First-principles data

Crystal; Case; Functional; Remark; Reaction energy E_rxn, non-interacting separate adsorbates [eV]
the reaction Si2H6* → 2 SiH3* on Si-terminated NiSi2(111) precovered with 15.6 Ni per nm²; 1.15 nm² cell; optB88-vdW//rev-vdW-DF2; "not checked against measurements; the surface itself rearranges; an adsorbate has partly split"; -0.88
Cl atom transfer from adsorbed Al(CH3)2Cl to the Al-terminated NiAl(100) surface, leaving Al(CH3)2*; -; RPBE//rev-vdW-DF2; this method puts whole depositions too far uphill; -0.27